DFT results

quartz (silicon(IV) oxide) (space group P3221), H_O center
functional: r2SCAN with HSE06 band edges
remark: this method missed its lab check
highest stable charge state: 1 e
lowest value of q among the stable charge states: -1 e

bare TiN(100), reaction InCp → C5H4In* + H* (by C-H scission, on the surface's metal atoms; InCp = (cyclopentadienyl)indium), 1.16 nm² cell
functional: r2SCAN+rVV10
remark: its electronic state is in doubt
Bader charge of the reacting Ti atom at the transition state: 1.89 e
Bader charge of the reacting C atom at the transition state: -0.40 e
Bader charge of the reacting H atom at the transition state: -0.23 e

Ga2O3 (amorphous), Ga atom (bonded to 4 O; 3.09 Å from the defect) at an O vacancy holding one H (charge +1; as H on metal; the missing O was bonded to 3 Ga; nearest metals Ga at 1.8 Å, Ga at 1.8 Å, Ga at 2.6 Å, Ga at 3.1 Å and Ga at 3.4 Å)
functional: LAK on r2SCAN geometries
remark: such values missed their lab check; a learned potential made the glass
C_Q(⁷¹Ga): -13.1 MHz

the gas-phase dissociative electron attachment e⁻ + GeHI → GeH + I⁻
functional: ωB97M-V//ωB97X-D3(BJ)
remark: not checked against measurements
thermochemical threshold at 0 K: -0.23 eV

an O vacancy in amorphous InGaZnO4 of low density (5.24 g/cm³), 168-atom sample no. 7
functional: r2SCAN meta-GGA
remark: a learned potential made the glass; not checked against measurements; corrected for the glass's own relaxation; a lower path may be missing
long-range diffusion barrier relative to the most stable site, q = +2: 1.49 eV

bixbyite yttrium sesquioxide, B_i center
functional: DD-RSH-CAM
remark: a lower state may be missing; this method missed its lab check
highest stable charge state: 3 e
lowest value of q among the stable charge states: -1 e

a-InGaZnO (In:Ga:Zn = 2:1:1), O atom (neighbours In at 2.05 Å (which has 5 O), In at 2.10 Å (5 O), In at 2.12 Å (4 O); 2.32 Å from the defect) at an O vacancy (charge +1; the missing O was bonded to 3 In; nearest metals In at 1.8 Å, In at 2.1 Å, In at 2.3 Å, In at 3.1 Å and Ga at 3.3 Å)
functional: r2SCAN meta-GGA
remark: a learned potential made the glass; it may ionize in a larger cell; this form is never the stable one in HSE06
site-projected s spin magnetisation (PAW sphere): 0.010 electrons
on-site p spin magnetisation within the PAW radius: 0.032 electrons

bare β-Si3N4 (0001) surface, F atom (bonded to Si of the surface; one of 2 alike) of reacted WF6 (split into F4W (on N and Si) and 2 × F (on Si)), adsorbed at an areal density of 0.67/nm²
functional: PBEsol ΔSCF on r2SCAN+rVV10 geometries
remark: not checked against measurements; the surface is metastable, as it has a lower form; other products may be lower
F 1s XPS chemical shift referenced to the F atom bonded to W in the free WF6 molecule: -1.64 eV

Br-adsorbed Al(110) (θ = 8.9 Br/nm², initially adsorbate-free surface), removal of one surface atom as AlBr(g), cell area 0.90 nm²
functional: rev-vdW-DF2//r2SCAN+rVV10
remark: not checked against measurements; a rebuilt layer, which a real surface needn't reach; an upper bound
lowest removal energy found among the sites, with any ligands supplied by the surface: 1.84 eV

gaseous SiPhF2, name: difluoro(phenyl)silicon
functional: ωB97X-D3(BJ)
zero-point vibrational energy: 2.661 eV

a-InGaZnO (In:Ga:Zn = 1:2:1), In atom (neighbours O at 2.01, 2.18, 2.25, 2.49 and 2.58 Å; H at 1.82 Å; nearest metal In at 3.04 Å; 1.82 Å from the defect) at an O vacancy holding two H (charge 0; as two H on metals; the missing O was bonded to 3 In; nearest metals In at 2.1 Å, In at 2.1 Å, In at 2.1 Å, Ga at 3.2 Å and Zn at 3.7 Å)
functional: LAK ΔSCF on r2SCAN geometries
remark: not checked against measurements; a learned potential made the glass
In 3d core-level binding energy shift relative to the In average in the defect-free film: 0.36 eV

W (space group Im-3m), solute Cu on the (110) surface, unreconstructed, with the step along [1-11], on the vicinal (5 4 -1) surface with terraces 11.6 Å wide, one Cu per 8.2 Å of step
functional: RPBE on rescaled PBEsol geometries
remark: not checked against measurements
energy gain on moving from the preferred terrace site to the preferred step site (positive if more stable at the step): 0.40 eV
ΔE_step per unit step length (Cu, terrace → step): -48 meV/Å
log₁₀(θ_step/θ_terrace) for the most favorable step and terrace sites in the dilute Boltzmann limit at 25 °C: 6.8
log₁₀(θ_step/θ_terrace) for the most favorable step and terrace sites in the dilute Boltzmann limit at 200 °C: 4.3
log₁₀(θ_step/θ_terrace) for the most favorable step and terrace sites in the dilute Boltzmann limit at 400 °C: 3.0

unsupported 8-cation-layer ZrO2 (112) slab cleaved from the tetragonal P42/nmc phase, indexing cell: 3.6 × 3.6 × 5.2 Å, surface substitution: O → 2 F, count on each face: 3 per 37 Å² cell
functional: r2SCAN+rVV10
remark: not checked against measurements; it may have no barrier to the lower form; only metastable
mean bond length in cation plane 1 from each surface, averaged over both sides: 2.061 Å
mean bond length in cation plane 2 from each surface, averaged over both sides: 2.142 Å
mean bond length in cation plane 3 from each surface, averaged over both sides: 2.179 Å
mean bond length in cation plane 4 from each surface, averaged over both sides: 2.131 Å

C2H4NO2⁻ binding to [Ni(C2H4NO2)(H2O)4]⁺ in water to give [Ni(C2H4NO2)2(H2O)2] with release of 2 H2O, ligand, in any protonation state: glycinate
functional: PBE0-D3(BJ)/SMD//B3LYP-D4 with no outer waters
remark: the same calculation in ωB97M-V/SMD missed its lab check; the method's mean absolute error on like measurements is 8.8 log units
lg K for complex formation at 25 °C: 11.0

Pd3Te2 (space group Cmcm), structure optimized with r2SCAN, axes chosen so that b > c > a
functional: r2SCAN with spin–orbit coupling + Boltzmann transport with a constant mean free path
remark: the same calculation in r2SCAN missed its lab check; so anisotropic that a polycrystal's value can lie far from the mean
apparent carrier concentration from the magnitude of the mean Hall coefficient at 295 K: 4.01 ×10²² cm⁻³
Hall-effect mobility at 295 K per nm of carrier mean free path: 1.13 cm²/(V s)

Rh (elemental rhodium) (space group Fm-3m), Cd_Rh at the ISF on the (111) plane
functional: RPBE on r2SCAN geometries
remark: not checked against measurements
ΔE_seg (site adjacent to the fault plane, nearest position, negative = segregation favored): -0.121 eV

gaseous SeH
functional: PBE0-D3(BJ)
electric dipole moment: 0.48 D
E_HOMO: -6.99 eV
calculated ΔE_HOMO-LUMO: 2.60 eV
zero-point correction: 14.5 kJ mol⁻¹
standard molar entropy at 298 K: 205 J/(mol K)
strongest IR band position (harmonic): 2429 1/cm

gaseous SnCl3(NHMe), name: trichloro(methylamido)tin
functional: B2GP-PLYP-D3(BJ)//ωB97X-D3(BJ)
remark: not checked against measurements
IE_v: 9.72 eV
EA (vertical): 0.63 eV
adiabatic electron affinity: 2.01 eV
first VDE of the corresponding monoanion: 3.45 eV

the gas-phase reaction AlEt3 + H2S → AlEt2(SH) + C2H6
functional: r2SCAN-D4//PBE0-D3(BJ)
remark: not checked against measurements; the barrier from the reactants' complex may be much higher
single-step enthalpy barrier at 298 K from separated reactants: -14.2 kJ mol⁻¹

F⁻-assisted hydrolysis of the Si–Si bond in the silicon cluster model SiH(SiH3)2-SiH3 in aqueous solution, 3 extra explicit H2O, [etchant] = 1 M, associative pathway
functional: DLPNO-CCSD(T)/CBS//B3LYP-D4 plus ωB97M-V/SMD solvation
remark: this method missed its lab check
Gibbs energy change ΔG for forming the prereaction complex from the separated reactants at 25 °C: 33.3 kJ mol⁻¹
G(TS1) − ΣG(isolated reactants) at 25 °C (Si–O bond formation and 2 H transfers): 122.4 kJ mol⁻¹
free energy of intermediate 1 (adduct) at 25 °C with respect to the separated reactants: 108.5 kJ mol⁻¹
G_rel of the second TS (Si–Si bond rupture, 25 °C, zero at the isolated reactants): 134.1 kJ mol⁻¹
Gibbs energy of the 2nd intermediate with respect to the infinitely separated reactants at 25 °C (bond ruptured, new group attached to the centre): 119.5 kJ mol⁻¹
ΔG(TS3, 3 H transfers) vs. separated reactants at 25 °C: 123.3 kJ mol⁻¹

gas-phase reaction SiEt2 → SiEt + Et
functional: ωB97M(2)//PBE0-D3(BJ)
bond-breaking enthalpy at 298 K: 299.4 kJ mol⁻¹

gaseous Fe(OH)(Me-amd), name: (N,N'-dimethylacetamidinato)(hydroxo)iron
functional: ωB97M-V without VV10//ωB97X-D3(BJ)
remark: not checked against measurements
mean static electronic polarizability ⟨α⟩: 14.6 Å³

aqueous-phase scission of the zirconium–oxygen bond in ZrF3-OZr(OH)3 (a molecular model for ZrO2) by HCl, reactants plus 3 explicit H2O, preformed etchant complex conc. 1 M, incoming group attaches to the metal first
functional: ωB97M-V/SMD//B3LYP-D4
remark: this method missed its lab check; includes the metal's uptake of water; the metal may hold too few waters; forms with a further bridge, which can be much lower, were left out
Gibbs energy change ΔG for forming the prereaction complex from the separated reactants at 25 °C: -104.9 kJ mol⁻¹
ΔG‡(TS1) vs. separated reactants (Zr–Cl formation, 25 °C): -85.5 kJ mol⁻¹
free energy at 25 °C of the intermediate with the bond unbroken and a new non-aqua ligand on the metal centre, relative to the isolated reactants: -137.9 kJ mol⁻¹
Gibbs free energy change ΔG on going from the separated reactants to the second TS (Zr–O scission) at 25 °C: -80.6 kJ mol⁻¹
product-complex free energy at 25 °C, referenced to the free reactants: -93.9 kJ mol⁻¹

inward N diffusion at Ir(111), θ_N = 10.3 nm⁻² (6 atoms/cell), least-bound adatom, IS: lowest on-surface minimum, FS: lowest subsurface minimum at depth ≤ 2.15 Å, rest of the adlayer still adsorbed
functional: rev-vdW-DF2 + harmonic transition-state theory
remark: not checked against measurements; metastable, as a structure with two adatoms bonded lies lower
log10 of the rate coefficient in 1/s at 200 °C: -15.9
log10 of the rate coefficient in 1/s at 300 °C: -10.9
log10 of the rate coefficient in 1/s at 400 °C: -7.3

isolated neutral Ti–Br atom pair, ΔE = E_pair − ΣE_atom, lowest electronic state identified
functional: scalar-relativistic CCSD(T)
remark: not checked against measurements
interatomic potential at 1.5 Å: 12.96 eV
interatomic potential at 1.6 Å: 7.206 eV
interatomic potential at 1.8 Å: 0.554 eV
interatomic potential at 2 Å: -2.239 eV
interatomic potential at 2.2 Å: -3.240 eV

diamond-cubic germanium, As_Ge-C_Ge pair, at the measured lattice, charge -1, atom: C with 3 Ge at 1.95 to 1.96 Å, part of the defect
functional: r2SCAN ΔSCF
remark: such values missed their lab check; one k-point can split like atoms by about 0.3 eV
C 1s XPS chemical shift vs. C on the Ge site (q = 0): -1.86 eV
initial-state contribution to the C 1s core-level shift relative to substitutional C on the Ge site in charge state 0: -1.70 eV
final-state component of the C 1s CLS (vs. C_Ge with q = 0): -0.16 eV

Si(100)-(2×1):H with one H bonded to each Si of every dimer, band of the umbrella of CH3 bonded to C (one mode per cell) at the reacting site after the step Si-H* + Si(nPr)Cl3 → Si-Si(nPr)Cl2* + HCl, simulation cell of 1.2 nm²
functional: rev-vdW-DF2
remark: not checked against measurements; the product may have lower forms
IR intensity per cell with the field normal to the surface: 2.3 km/mol

a-InGaZnO (In:Ga:Zn = 5:1:6), O atom (neighbours Zn at 1.96 Å (which has 3 O), Zn at 1.97 Å (4 O), In at 2.11 Å (5 O), In at 2.16 Å (5 O); 2.71 Å from the defect) at an O vacancy (charge 0; the missing O was bonded to 2 In and 2 Zn; nearest metals Zn at 1.7 Å, In at 1.8 Å, In at 2.0 Å, Zn at 2.4 Å and Zn at 3.1 Å), broadening of 1 eV, energy axis shifted so the ZnO peak matches experiment
functional: LAK with a full core hole on r2SCAN geometries
remark: not checked against measurements; a learned potential made the glass
O K-edge absorption intensity at the top of peak 1 of 4 (as a cross section): 1.06 Mb
O K-edge absorption cross section at the 2nd of 4 peaks: 0.93 Mb
O K-edge XANES intensity at the top of peak 3 of 4 (as a cross section): 0.47 Mb
O K-edge NEXAFS peak height (absolute cross section, 4th of 4 peaks): 0.37 Mb

layered Ruddlesden-Popper perovskite Ca3Hf2O7, (001) film at -2% biaxial strain, space group Cmc21, the ideal Ruddlesden-Popper cell's axes a ≤ b
functional: DFT-LDA
remark: the same calculation in r2SCAN+rVV10 missed its lab check; r2SCAN+rVV10 missed a lab check of how strain shifts anatase's soft mode
ω_soft (E ∥ a): 88 1/cm
wavenumber of the soft transverse optical phonon polarised along b: 88 1/cm
soft-mode frequency ω_s in the c direction: 75 1/cm
soft-mode fraction of the ionic dielectric constant along a: 0.17
b-axis soft-mode contribution normalized to the b-axis ionic dielectric constant: 0.17
relative contribution of the soft mode to the lattice dielectric constant along c: 0.29

H2 adsorbed on Mo(110) with a precoverage of 2.9 (CH3)3CN nm⁻², A = 1.75 nm²
functional: rev-vdW-DF2
remark: an adsorbed state may be short-lived; it may split as it lands
Bader charge on the adsorbate (net): -0.20 e
adsorption-induced work function change: -0.05 eV
highest unscaled harmonic adsorbate frequency ω_max: 2303 1/cm

bare (10-10) face of GaN, O atom (in C2H3O2; bonded to C, and to Ga of the surface; one of 2 alike) of reacted acetic acid (split into C2H3O2 (on Ga) and H (on N)), adsorbed at an areal density of 1.01/nm²
functional: HSE06 ΔSCF on r2SCAN+rVV10 geometries
remark: its lab check passed, but had no case like this; other products may be lower
oxygen 1s ionisation energy referred to the adsorbate-free surface's vacuum level after calibration against a single measured line: 537.46 eV

Al(CH3)2 + NiCl2 → Al(CH3)2Cl + NiCl reaction with all species adsorbed on Al/Ni-terminated NiAl(110)
functional: harmonic transition-state theory on RPBE//rev-vdW-DF2
remark: the saddle is only one stage's, and another may be higher; DFT didn't follow the whole path
lg(k_f/s⁻¹) at 200 °C, site-normalised, unit coverages: 5.3
lg(k_f/s⁻¹) at 300 °C, site-normalised, unit coverages: 6.4
lg(k_f/s⁻¹) at 400 °C, site-normalised, unit coverages: 7.2
lg(k_rev/s⁻¹) at 300 °C, site-normalised, unit coverages: 7.4